Calculated properties

Task: estimate the HISS result for carbon at an interstitial site near the interface of nitrided SiO2 with the polar basal faces of 4H-SiC (5.5 Å into the amorphous SiO2 from interface 1, the Si face, (0001), of 4H-SiC against nitrided SiO2, bonded to 1 O + 1 Si at charge +2, bonded to 1 O + 2 Si at charge -1) (remark: one site in one model; includes a wider rearrangement of the stack; the same calculation in HSE06 missed its lab check).
Answer: defect level (+2/0) above EV of 4H-SiC 0.79 eV